crystal  space group  case  theory  theoretical smallest direct gap [eV]
AlBN2  #26  -  GGA-PBEsol  4.541
AlBPSb  P3m1  on the lattice of GaBPSb  GGA-PBEsol  1.122